DFT results

ordered KMg₀.₅Zn₀.₅As (space group P4̄m2, #115) by DD-PBE0 → theoretical E_g 1.19 eV
β-SrBr2 (space group Fm-3m) by DFT-HSE06 → theoretical E_g 5.16 eV
magnesium scandium oxide (MgSc₂O₄) (space group Cmcm, #63) by TASK → theoretical E_g^dir 4.381 eV
Ba2CdH6 (space group Fm-3m) by DFT-HSE06 → theoretical E_g 2.52 eV
GaAl₂N₂As (space group P2₁, #4) by SCAN (remark: doubtful: it includes the strain energy of another functional's geometry) → formation energy per atom -0.86 eV per atom
Ga₄In₂PSb₅ (space group P3m1, #156), -1.2% biaxial strain in the (11-20) plane by DFT-PBEsol → mean atomic volume 28.6 Å³/atom
SnC₅Si₂ (space group Amm2, #38) by DFT-PBEsol (remark: without LO-TO splitting) → highest Γ-point phonon frequency 1197 cm-1
AlNi₂ intermetallic (space group I4/mmm, #139) by PET-OMAD-S (machine-learned potential) (remark: without LO-TO splitting) → highest Γ-point phonon frequency 334 cm-1